Computed values

At the PBE level, Cr1 O12 W3 (space group Pmm2, No. 25) shows a cell volume per atom of 14 Å^3/atom.

At the PBE level, SiNbTa2O8 (space group P-4m2) shows a density of 7.952 g/cm³, a mean nearest-neighbor separation of 1.983 angstrom, a length of lattice vector a of 3.500 angstrom, a lattice parameter c of 10.41 angstrom and an average distance from the Nb site to its 4 nearest neighbors of 2.005 angstrom.